Simulation summary

Q: What does the study of a defect in DD-RSH-CAM (with r2SCAN's lattice and size correction) give for a Pb interstitial in ordered Ge₀.₂₅Si₀.₇₅ in P4̄m2?
A: The DD-RSH-CAM donor ionization energy is 0.26 eV and the distance of the deepest charge transition level from the closer band edge, calculated with DD-RSH-CAM is 0.26 eV.